{"compound": "CuSnF6", "space_group": "P-1", "method": "r2SCAN and HSE06", "electronic permittivity": 2.24, "ionic permittivity": 3.11, "refractive index": 1.50, "birefringence": 0.032, "reflectance below the gap": 0.039, "electronic polarisability [Å³ per formula unit]": 7.32}
{"compound": "Ba2MgSe3", "space_group": "Pnma", "method": "r2SCAN and r2SCAN+rVV10", "electronic permittivity": 5.01, "ionic permittivity": 6.05, "refractive index": 2.24, "birefringence": 0.005, "reflectance below the gap": 0.146, "electronic polarisability [Å³ per formula unit]": 25.1}
{"compound": "SnNbO4", "space_group": "Cm", "method": "DFT (r2SCAN)", "electronic permittivity": 5.77, "ionic permittivity": 39.3, "refractive index": 2.40, "birefringence": 0.060, "reflectance below the gap": 0.170, "electronic polarisability [Å³ per formula unit]": 11.6}
{"compound": "Mn2PdO6", "space_group": "C2/m", "method": "r2SCAN+U+rVV10 and HSE06", "electronic permittivity": 7.03, "ionic permittivity": 6.35, "refractive index": 2.65, "birefringence": 1.245, "reflectance below the gap": 0.205, "electronic polarisability [Å³ per formula unit]": 15.5}
{"compound": "Ca2ThSi8O20", "space_group": "I422", "expt.": "refractive index = 1.58 (ekanite, single crystal, at 589 nm, in the basal plane)", "method": "hybrid DFT (HSE06)", "electronic permittivity": 2.56, "refractive index": 1.60, "birefringence": 0.012, "reflectance below the gap": 0.053, "electronic polarisability [Å³ per formula unit]": 34.3}
{"compound": "SrTi4O8", "space_group": "P-1", "method": "r2SCAN+U and HSE06", "electronic permittivity": 3.94, "ionic permittivity": 20.1, "refractive index": 1.98, "birefringence": 0.565, "reflectance below the gap": 0.109, "electronic polarisability [Å³ per formula unit]": 22.0}
{"compound": "Sr2RhZrO6", "space_group": "C2/m", "method": "hybrid DFT (HSE06)", "electronic permittivity": 5.53, "refractive index": 2.35, "birefringence": 0.051, "reflectance below the gap": 0.163, "electronic polarisability [Å³ per formula unit]": 18.6}
{"compound": "Cu2ZrSe2S", "space_group": "C2/m", "method": "hybrid DFT (HSE06)", "electronic permittivity": 8.29, "refractive index": 2.88, "birefringence": 0.332, "reflectance below the gap": 0.235, "electronic polarisability [Å³ per formula unit]": 20.8}
{"compound": "Ba3Te2O9", "space_group": "P63/mmc", "method": "DFT (r2SCAN)", "electronic permittivity": 3.58, "ionic permittivity": 12.3, "refractive index": 1.89, "birefringence": 0.019, "reflectance below the gap": 0.095, "electronic polarisability [Å³ per formula unit]": 23.7}
{"compound": "NaPr(SeO4)2", "space_group": "P-1", "method": "hybrid DFT (HSE06)", "electronic permittivity": 2.82, "refractive index": 1.68, "birefringence": 0.061, "reflectance below the gap": 0.064, "electronic polarisability [Å³ per formula unit]": 15.4}
{"compound": "ScAlO3 perovskite", "space_group": "Pnma", "method": "hybrid DFT (HSE06)", "electronic permittivity": 3.88, "refractive index": 1.97, "birefringence": 0.046, "reflectance below the gap": 0.106, "electronic polarisability [Å³ per formula unit]": 5.42}
{"compound": "MgCoO3", "space_group": "P-1", "method": "hybrid DFT (HSE06)", "electronic permittivity": 5.97, "refractive index": 2.44, "birefringence": 0.497, "reflectance below the gap": 0.176, "electronic polarisability [Å³ per formula unit]": 6.98}
{"compound": "(NH4)2VOF4", "space_group": "Pna21", "method": "r2SCAN+U+rVV10 and HSE06", "electronic permittivity": 2.37, "ionic permittivity": 5.31, "refractive index": 1.54, "birefringence": 0.030, "reflectance below the gap": 0.045, "electronic polarisability [Å³ per formula unit]": 9.45}
{"compound": "BaNd2ZnS5", "space_group": "I4/mcm", "method": "hybrid DFT (HSE06)", "electronic permittivity": 6.12, "refractive index": 2.47, "birefringence": 0.045, "reflectance below the gap": 0.180, "electronic polarisability [Å³ per formula unit]": 32.0}
{"compound": "Mg4W2O9", "space_group": "C2/c", "method": "r2SCAN+U and HSE06", "electronic permittivity": 3.91, "ionic permittivity": 8.46, "refractive index": 1.98, "birefringence": 0.085, "reflectance below the gap": 0.108, "electronic polarisability [Å³ per formula unit]": 18.9}
{"compound": "Fe3B7O14", "space_group": "Cc", "method": "r2SCAN+U and HSE06", "electronic permittivity": 3.14, "ionic permittivity": 4.05, "refractive index": 1.77, "birefringence": 0.116, "reflectance below the gap": 0.077, "electronic polarisability [Å³ per formula unit]": 21.8}